With r²SCAN, we obtain for CuAlSeS (Cc) a formation energy per atom of -0.87 eV per atom. Calculations on VWMoPd (I4mm) with GGA-PBEsol yield a formation energy per atom of -0.05 eV per atom. With r2SCAN+SOC, we obtain for Zr₃Zn₃N (Fd-3m) (remark: doubtful: it includes the strain energy of another functional's geometry) a formation energy per atom of -0.85 eV per atom. With HSE, we obtain for VSnO₂ (R-3m) (remark: doubtful: it includes the strain energy of another functional's geometry) a formation energy per atom of -1.92 eV per atom. With GGA-PBEsol, we obtain for Cr₃FeCo₈ (Cm) a formation energy per atom of -0.01 eV per atom. With GGA-PBEsol, we obtain for Ca₂LaYAg₂Te₆ (C2/m) a formation energy per atom of -1.17 eV per atom. Calculations on a nanosheet of Hf₃ZrS₂Se₆ (Pm) (1L) with TPSS (remark: doubtful: it includes the strain energy of another functional's geometry) yield a formation energy per atom of -1.45 eV per atom. Calculations on Bi₂Se₃O₁₀ (C2/c) with r2SCAN+D3(BJ)-ATM yield a formation energy per atom of -1.04 eV per atom. Calculations on BiSb₇P₆Se₂ (Cm) with PET-OMat-S (machine-learned potential) yield a formation energy per atom of 0.05 eV per atom. Calculations on Ta₂Ni₂GeSi (Pmc2₁) with MACE-MPA-0 (machine-learned potential) yield a formation energy per atom of -0.57 eV per atom. Calculations on MgIn₂SiO₆ (I4/m) with LAK yield a formation energy per atom of -2.27 eV per atom. With r2SCAN+D3(BJ), we obtain for a nanosheet of AlIn₂Se₃ (P1) (1L) a formation energy per atom of -0.68 eV per atom.